Computed values

Crystal & System & Functional & Remark & Result \\
\hline
gaseous TaMeCl4 & name: tetrachloro(methyl)tantalum & ωB97M-V//ωB97X-D3(BJ) & - & proportion of Cl 3p character in the vertically ionised molecular orbital 46 %; proportion of C 2p character in the vertically ionised molecular orbital 35 %; proportion of Ta 5d character in the vertically ionised molecular orbital 11 %; root-mean-square radius of the orbital emptied on vertical ionisation 2.1 angstrom \\
Ag(111) (clean surface) & ordered monolayer of the thiol C6H5F9S (R-SH → RS* + ½ H2, R = 1H,1H,2H,2H-perfluorohexyl), 2.78 molecules per nm², 1 per cell & r2SCAN+rVV10 on rev-vdW-DF2 geometries & not checked against measurements & Φ$_{bare}$ 4.53 eV \\